## ScZnAlO4 [R3m], (0001) plane strained biaxially by +1%
DFT (PBE) results
volume per atom: 11 Å³ per atom

## ordered Sn0.5Si0.5O2 [F-43m]
GW (G0W0@LDA) results
calculated direct band gap: 6.261 eV

## Hf3ZrN4 [Imm2]
DFT-LDA results
volume per atom: 11 Å³ per atom

## HfSnGe2O8 [I-4m2]
DFT (PBE) results
a-axis lattice constant: 6.720 angstrom
cell parameter along the c axis: 6.375 angstrom
density: 6.580 g/cm3
mean nearest-neighbour distance: 1.837 angstrom

## ordered W0.75Mo0.25S2 [Imm2], (010) plane strained biaxially by +1.5%
PBE+D3(BJ) results
hole eff. mass (directional harmonic avg.): 0.604 m_e
E_strained − E_unstrained: 6.775 meV atom⁻¹
average in-plane normal stress (+ tensile, − compressive): 4.227 GPa

## YSc2InN4 [I-4m2]
PET-OMat-S (machine-learned potential) results
remark: without LO-TO splitting
highest phonon wavenumber at q = 0 (without LO–TO splitting): 495 cm^-1

## CoPtNi2Si4 [Pm], (001) plane strained biaxially by -1.2%
DFT (PBEsol) results
calculated VBM–CBM gap: 0.0 eV

## B2 CoFe [Pm-3m]
DFT-LDA results
D(E) averaged from about 0.2 eV below to about 0.2 eV above E_F: 0.859 states/eV per atom
average Fermi velocity: 3.317 10⁵ m/s
spin polarization near E_F: -61.89 %
largest local magnetic moment (spin contribution): 2.610 μB
experimental value: ordered moment = 3 μB (B2, for Fe, ordered alloy, approximate value, polarised neutron diffraction)

## KLiNb2O6 [R3]
MACE-MPA-0+D3(BJ) (machine-learned potential) results
remark: doubtful: it relaxed to a cell whose proportions differ from the given one's by over 8%
volume per atom: 14 Å³ per atom

## t-Te
DFT-LDA results
lowest zone-centre optic mode frequency (negative when imaginary): 79.70 cm^-1

## Ga2AlSbAs2 [Cm], (001) plane strained biaxially by +1%
r2SCAN meta-GGA results
CBM effective mass: 0.07 m_e

## PtO2, two-dimensional crystal
DFT (PBEsol) results
VBM depth below vacuum: 6.9 eV